First-principles data

compound, case, method, remark, formation energy at the electrode's Fermi level (against hcp Ti and hcp Hf) [eV]
Ti on Hf's site in a stack of monoclinic HfO₂(010) between TiN(001) electrodes with 3.7 more O per nm², "in the m-HfO₂ dielectric, 3.2 Å from the terminating plane of the electrode at interface 1, first shell of 6 O, density per area 9.4×10¹³ cm⁻²", r2SCAN meta-GGA, one site in one model; not checked against measurements, 1.29